We ran r2SCAN meta-GGA on trigonal CsRbHfCl6 in P3m1, #156 and found that its calculated Eg (direct) is 4.61 eV.
We ran r2SCAN meta-GGA on the (10-14) surface of WNiP2 in P63/mmc (no spin) and found that its workfunction is 5.00 eV.